At the r²SCAN level, Hf4Fe5Co2Ni (P2) shows a heat of formation of -0.27 eV per atom. At the GGA-PBE level, Sc$_{3}$CrN$_{4}$ (Pm$\bar{3}$m) shows a heat of formation of -1.49 eV per atom. At the GGA-PBEsol level, La$_{2}$CrReN$_{6}$ (Fm$\bar{3}$m) shows a heat of formation of -0.86 eV per atom. At the GGA-PBE level, Sc$_{2}$FeIr$_{5}$B$_{2}$ (P4/mbm) shows a heat of formation of -0.71 eV per atom. According to r2SCAN+rVV10, Li$_{2}$PtO$_{3}$ (C2/m) has a heat of formation of -1.52 eV per atom. According to r²SCAN, Ba2LuTaO6 (Fm-3m) has a heat of formation of -3.49 eV per atom. At the r²SCAN level, Li5FeN2 (Immm) shows a heat of formation of -0.44 eV per atom. At the HSE level, Ra$_{2}$AcNbO$_{6}$ (P2$_{1}$) shows a heat of formation of -2.93 eV per atom. At the r2SCAN+U level, Co$_{2}$CrAsO$_{6}$ (R3) shows a heat of formation of -1.65 eV per atom. At the HSEsol level, PbSn$_{2}$S$_{2}$I$_{2}$ (C2/m) shows a heat of formation of -0.50 eV per atom. At the r2SCAN+U level, CuMnF$_{5}$ (P$\bar{1}$) shows a heat of formation of -2.33 eV per atom. At the GGA-PBE level, K$_{2}$PtAs$_{2}$ (Cmcm) (non-spin-polarized) shows a heat of formation of -0.51 eV per atom. At the HSEsol level, Cs$_{2}$PdBr$_{5}$ (I4/mmm) shows a heat of formation of -1.24 eV per atom. According to GGA-PBE, BaCaP2S6 (Pc) has a heat of formation of -1.12 eV per atom. At the r²SCAN level, TlRu$_{2}$O$_{4}$(PO$_{4}$) (C2) shows a heat of formation of -1.42 eV per atom. According to r²SCAN, Y$_{5}$Pd$_{4}$ (C2/c) has a heat of formation of -0.79 eV per atom. At the r2SCAN+rVV10 level, Co$_{3}$Ni$_{2}$Rh (P$\bar{6}$2m) shows a heat of formation of -0.01 eV per atom. At the r²SCAN level, K2SnF6 (Fm-3m) (no spin) shows a heat of formation of -2.94 eV per atom. According to GGA-PBE, CaYPt (Pnma) has a heat of formation of -0.86 eV per atom. According to r2SCAN+rVV10, H$_{4}$POCl (Cm) has a heat of formation of -0.59 eV per atom. According to r2SCAN+U, Fe$_{2}$OF$_{4}$ (Ima2) has a heat of formation of -2.30 eV per atom. At the r²SCAN level, Ca(O$_{2}$)$_{2}$ (P4$_{2}$/n) shows a heat of formation of -1.16 eV per atom. At the r2SCAN+rVV10 level, Pb2OsBr6 (P21/c) shows a heat of formation of -0.62 eV per atom. According to r2SCAN+D4, C2N3Cl3 (Cmc21) has a heat of formation of 0.14 eV per atom. At the GGA-PBE level, TbB$_{3}$O$_{6}$ (Ibam) shows a heat of formation of -2.74 eV per atom. According to r2SCAN+rVV10, Cs$_{2}$LiAgCl$_{6}$ (I4/mmm) has a heat of formation of -1.60 eV per atom. According to r²SCAN, CdSeO$_{3}$ (P2$_{1}$3) has a heat of formation of -1.09 eV per atom. Experiment gives CdSeO3 (phase not stated) a formation enthalpy of -137.5 kcal/mol (298 K). According to GGA-PBE, MoS$_{2}$ (Pm) has a heat of formation of -0.77 eV per atom. When MoS2 (P63/mmc) is measured, the formation enthalpy is -275 kJ/mol (298 K). At the r²SCAN level, GdBiThO$_{2}$ (I4mm) shows a heat of formation of -2.92 eV per atom. At the r²SCAN level, LaGaOSe2 (Pca21) shows a heat of formation of -2.06 eV per atom. At the HSEsol level, Cs$_{2}$RbI$_{3}$ (Cmcm) shows a heat of formation of -1.65 eV per atom. At the rev-vdW-DF2 level, GeAs$_{4}$Te$_{7}$ (P$\bar{1}$) shows a heat of formation of 0.02 eV per atom.